* Cr2TiSe4 in Cm: r2SCAN volume dependence of the magnetic moment, ∂ln m/∂ln V 0.24, bulk modulus under hydrostatic loading 66.9 GPa
* HfTiSe4 in P2/m: r2SCAN+rVV10 shifted to the HSE06 gap refractive index extrapolated to infinite wavelength 3.81, clamped-ion dielectric permittivity ε(∞) 14.5, refractive index at 589 nm 3.97, Δn (long-wavelength limit) 0.993, birefringence at a wavelength of 589 nm 1.473, energy at which direct absorption first reaches 1 per micrometre 0.63 eV
* MnCmOTe2 in C2/m: r2SCAN mean atomic volume 23 Å³ per atom
* LaRh6GeSb3 in P-6m2: r2SCAN Sb-5p N(EF) per eV per Sb atom 0.30